crystal  system  functional  remark  result
fluorinated monoclinic HfO2(001), with 7.6 bridging F per nm²  Cl atom (in ClF2; bonded to 2 F, and to O of the surface) of reacted ClF3 (split into ClF2 (on O) and F (on Hf)), coverage 0.95 per nm²  HSE06 ΔSCF on r2SCAN+rVV10 geometries  not checked against measurements; one of several forms of this termination; the surface is metastable, as it has a lower form; other products may be lower; less sure, as electrons probably drifted into a level that the hole pulls down  Cl 2p3/2 core-level shift with respect to Cl bound to 3 F atoms in gaseous ClF3 -2.40 eV
(0001) face of beta-Si3N4 bearing 6.0 NH2 and 6.0 NH species per square nanometre  Cl atom (in Cl4H5HfN3Ta; bonded to Ta; Cl-Ta 2.40 Å) of the adsorbed product of the step Hf-N-H* + TaCl5 → Hf-N-TaCl4* + HCl (earlier: HfCl4 binds at N-H and loses Cl as HCl, then NH3 replaces the grafted group's Cl with NH2, releasing HCl (three times)), at a coverage of 0.67/nm²  PBEsol ΔSCF on r2SCAN+rVV10 geometries  not checked against measurements; the product may have lower forms  Cl 2p3/2 core-electron binding-energy shift relative to molecular TaCl5 in the gas phase, Cl bound to Ta, mean over 5 atoms -4.66 eV
clean Ir(111)  Cl atom (bonded to Nb, and to Ir of the surface; one of 4 alike) of intact adsorbed NbCl5, at a coverage of 0.98/nm²  PBEsol ΔSCF on r2SCAN+rVV10 geometries  not checked against measurements  ΔEB(Cl 2p3/2) + Φ(adsorbate-free surface), relative to the average over 5 Cl bonded to Nb in gaseous NbCl5 -1.95 eV
Ru(0001)-p(2×2)-O (θ = 1/4, hcp sites)  Cl atom (bonded to Ge; one of 3 alike) of intact adsorbed GeCl4, at a coverage of 0.99/nm²  PBEsol ΔSCF on r2SCAN+rVV10 geometries  not checked against measurements; at best metastable, as a reacted form is lower  Cl 2p3/2 binding energy shift relative to Cl bonded to Ge in gas-phase GeCl4 (work function of the adsorbate-free surface added) -2.06 eV
distorted cubic TaN(100) without adsorbates  Cl atom (bonded to 2 Ta of the surface) of reacted SiCl2 (split into ClSi (on N and Ta) and Cl (on Ta)), at a coverage of 0.65/nm²  RPBE ΔSCF on r2SCAN+rVV10 geometries  not checked against measurements; the thin slab distorts; the surface is metastable, as it has a lower form; includes a rearrangement of the slab; the slab is probably too thin, so it may be 0.4 eV off; other products may be lower  Cl 2p3/2 binding energy shift relative to Cl bonded to Si in gas-phase SiCl2 (work function of the adsorbate-free surface added) -3.76 eV
bare Mo(110)  Cl atom (in Cl3Ta; bonded to Ta) of reacted TaCl5 (split into Cl3Ta (on Mo) and 2 × Cl (on Mo)), coverage 0.89 per nm²  PBEsol ΔSCF on r2SCAN+rVV10 geometries  not checked against measurements; other products may be lower; a charge-transfer final state, so the main line may lie higher  ΔEB(Cl 2p3/2) + Φ(adsorbate-free surface), relative to the average over 5 Cl bonded to Ta in gaseous TaCl5 -2.56 eV
clean Co(0001)  Cl atom (bonded to Mo) of intact adsorbed MoOCl4, at a coverage of 1.19/nm²  RPBE ΔSCF on r2SCAN+rVV10 geometries  not checked against measurements; at best metastable, as a reacted form is lower; a charge-transfer final state, so the main line may lie higher  Cl 2p3/2 binding energy shift relative to Cl bonded to Mo in gas-phase MoOCl4 (work function of the adsorbate-free surface added) -3.16 eV
Si(100)-(2×1), with one NH2 and one H on each dimer, and every NH2 on the same side of the row  Cl atom (bonded to Si; Cl-Si 2.11 Å; one of 3 alike) of intact adsorbed SiCl4, coverage 0.85 per nm²  HSE06 ΔSCF on r2SCAN+rVV10 geometries  not checked against measurements  Cl 2p3/2 core-level shift (CLS) from the line of Cl bound to Si in gas-phase SiCl4 -3.08 eV
pristine Si0.5Ge0.5(100) with buckled dimers in a p(2×2) arrangement  Cl atom (bonded to Zr, and to Si of the surface; one of 2 alike) of intact adsorbed ZrCl4, at a coverage of 0.82/nm²  HSE06 ΔSCF on r2SCAN+rVV10 geometries  not checked against measurements; one random arrangement of the alloy  Cl 2p3/2 core-level shift (CLS) from the line of Cl bound to Zr in gas-phase ZrCl4 -1.43 eV